Calculated properties

V10Ga6C (P-31m), Mo substituting for V (site 1 of 3), 1 in 20; HSE06; electronic density of states near the Fermi level (within about 0.4 eV) 0.469 states/eV per atom